Simulation summary

| Crystal | Space group | Case | Method | Result |
|---|---|---|---|---|
| Ru<sub>2</sub>Ir<sub>2</sub>CuAl<sub>3</sub>(10-10) slab | R-3m, no. 166 | 3.6 Å film | DFT (PBEsol) | ⟨d<sub>NN</sub>⟩ 2.410 Å; geometric slab thickness excluding atomic radii 4.124 Å; minimum interatomic distance 2.337 Å |
| Fe2Pd3Ni | C2/m | (100) surface, 3.9 Å film | DFT (PBEsol) | ⟨d<sub>NN</sub>⟩ 2.450 Å; geometric slab thickness excluding atomic radii 2.746 Å; minimum interatomic distance 2.413 Å |
| CsRbY<sub>2</sub>Se<sub>4</sub>(11-20) slab | P-6m2, no. 187 | 4.2 Å film | HSE06 hybrid DFT | ⟨d<sub>NN</sub>⟩ 2.930 Å; geometric slab thickness excluding atomic radii 3.013 Å; minimum interatomic distance 2.725 Å |
| Ba<sub>2</sub>TbSbO<sub>6</sub>(1 1 0) slab | Fm-3m, no. 225 | 6.0 Å film | DFT (PBEsol) | ⟨d<sub>NN</sub>⟩ 2.114 Å; geometric slab thickness excluding atomic radii 5.032 Å; minimum interatomic distance 1.909 Å |
| IrRh2Co4 | C2/m | (100) surface, 4.2 Å film | DFT (PBEsol) | ⟨d<sub>NN</sub>⟩ 2.416 Å; geometric slab thickness excluding atomic radii 3.259 Å; minimum interatomic distance 2.366 Å |
| Ga<sub>3</sub>AlAs<sub>2</sub>Sb<sub>2</sub>(0 1 0) slab | Cm, no. 8 | 10.5 Å film | r2SCAN meta-GGA | ⟨d<sub>NN</sub>⟩ 2.496 Å; geometric slab thickness excluding atomic radii 9.211 Å; minimum interatomic distance 2.420 Å |
| SrCaZn2Si2 | P-3m1 | (11-20) surface, 10.5 Å film | r2SCAN meta-GGA | ⟨d<sub>NN</sub>⟩ 2.642 Å; geometric slab thickness excluding atomic radii 8.618 Å; minimum interatomic distance 2.358 Å |
| PtCu<sub>5</sub>Zn<sub>6</sub>(0 0 1) slab | Immm, no. 71 | 5.7 Å film | DFT (PBEsol) | ⟨d<sub>NN</sub>⟩ 2.535 Å; geometric slab thickness excluding atomic radii 3.980 Å; minimum interatomic distance 2.483 Å |
| SrMgAg | - | (100) film, about 8 Å thick (on the ordered crystal's own axes), with Cu for the outermost Ag | DFT (PBEsol) | ⟨d<sub>NN</sub>⟩ 2.834 Å; separation of the outermost nuclei along the surface normal 6.113 Å; substituent–host nearest-neighbor distance in the film 2.527 Å |
| La<sub>4</sub>PdNi(1 0 1) slab | P4/mcc, no. 124 | 4.7 Å film | DFT (PBEsol) | ⟨d<sub>NN</sub>⟩ 2.754 Å; geometric slab thickness excluding atomic radii 3.362 Å; minimum interatomic distance 2.601 Å |
| FrLuS<sub>2</sub>(11-20) slab | R-3m, no. 166 | 9.9 Å film | HSE06 hybrid DFT | ⟨d<sub>NN</sub>⟩ 2.849 Å; geometric slab thickness excluding atomic radii 9.389 Å; minimum interatomic distance 2.540 Å |
| CoAgCu<sub>2</sub>(11-20) slab | R3m, no. 160 | 6.5 Å film | r2SCAN meta-GGA | ⟨d<sub>NN</sub>⟩ 2.458 Å; geometric slab thickness excluding atomic radii 5.833 Å; minimum interatomic distance 2.291 Å |
| half-Heusler ZrNiGe(1 1 0) slab | - | 8.2 Å film | r2SCAN meta-GGA | ⟨d<sub>NN</sub>⟩ 2.443 Å; geometric slab thickness excluding atomic radii 6.214 Å; minimum interatomic distance 2.398 Å |
| Ti<sub>4</sub>IrCo(1 1 0) slab | P4/mmm, no. 123 | 8.5 Å film | r2SCAN meta-GGA | ⟨d<sub>NN</sub>⟩ 2.528 Å; geometric slab thickness excluding atomic radii 6.541 Å; minimum interatomic distance 2.471 Å |
| HfPd<sub>2</sub>Cu(1 1 0) slab | P4/mmm, no. 123 | 7.1 Å film | r2SCAN meta-GGA | ⟨d<sub>NN</sub>⟩ 2.657 Å; geometric slab thickness excluding atomic radii 4.753 Å; minimum interatomic distance 2.605 Å |
| CaPtSiGe<sub>2</sub>(1 0 0) slab | I4mm, no. 107 | 8.7 Å film | r2SCAN meta-GGA | ⟨d<sub>NN</sub>⟩ 2.569 Å; geometric slab thickness excluding atomic radii 7.000 Å; minimum interatomic distance 2.334 Å |